[HSE06 hybrid DFT] amorphous Sb–Te–Se (21 at.% Sb, 54.5 at.% Te and 24.5 at.% Se) (remark: a learned potential made the glass): theoretical energy gap excluding band tails = 1.229 eV
[r2SCAN+D3] amorphous Ge–Sb–S (28 at.% Ge, 17 at.% Sb and 55 at.% S) (remark: a learned potential made the glass): theoretical energy gap excluding band tails = 1.817 eV
[r2SCAN+D3] amorphous As–Te–S (40 at.% As, 48.6 at.% Te and 11.4 at.% S) (remark: a learned potential made the glass): theoretical energy gap excluding band tails = 1.114 eV
[HSE06 hybrid DFT] amorphous antimony-tellurium (20 at.% Sb and 80 at.% Te) (remark: a learned potential made the glass): theoretical energy gap excluding band tails = 1.023 eV
[HSE06 hybrid DFT] amorphous Si17Se57.3Te25.7 (remark: a learned potential made the glass): theoretical energy gap excluding band tails = 1.911 eV
[r2SCAN+D3] amorphous Ge–Te–S (38 at.% Ge, 44 at.% Te and 18 at.% S) (remark: a learned potential made the glass): theoretical energy gap excluding band tails = 1.069 eV
[HSE06 hybrid DFT] amorphous Ge–Si–Se (14 at.% Ge, 11 at.% Si and 75 at.% Se) (remark: a learned potential made the glass): theoretical energy gap excluding band tails = 2.429 eV
[HSE06 hybrid DFT] amorphous Ga–Si–Te (6 at.% Ga, 14 at.% Si and 80 at.% Te) (remark: a learned potential made the glass): theoretical energy gap excluding band tails = 1.466 eV
[HSE06 hybrid DFT] amorphous Ga–Sb–Te–Se (14 at.% Ga, 6 at.% Sb, 46.4 at.% Te and 33.6 at.% Se) (remark: a learned potential made the glass): theoretical energy gap excluding band tails = 1.309 eV
[r2SCAN+D3] amorphous Ga–Ge–Si–Se–S (7 at.% Ga, 27 at.% Ge, 14 at.% Si, 6.8 at.% Se and 45.2 at.% S) (remark: a learned potential made the glass): theoretical energy gap excluding band tails = 1.813 eV
[HSE06 hybrid DFT] amorphous Ga–Ge–Sb–Te (10 at.% Ga, 5 at.% Ge, 5 at.% Sb and 80 at.% Te) (remark: a learned potential made the glass): theoretical energy gap excluding band tails = 1.226 eV
[r2SCAN+D3] amorphous Ge–Sb–Te (15 at.% Ge, 19 at.% Sb and 66 at.% Te) (remark: a learned potential made the glass): theoretical energy gap excluding band tails = 0.879 eV
[HSE06 hybrid DFT] amorphous As24Te76 (remark: a learned potential made the glass): theoretical energy gap excluding band tails = 1.178 eV
[HSE06 hybrid DFT] amorphous Ge17S43.2Se39.8 (remark: a learned potential made the glass): theoretical energy gap excluding band tails = 2.742 eV
[HSE06 hybrid DFT] amorphous As12Ge6Te50.8Se31.2 (remark: a learned potential made the glass): theoretical energy gap excluding band tails = 1.496 eV
[r2SCAN+D3] amorphous Ge–Te–Se (27 at.% Ge, 28.5 at.% Te and 44.5 at.% Se) (remark: a learned potential made the glass): theoretical energy gap excluding band tails = 1.324 eV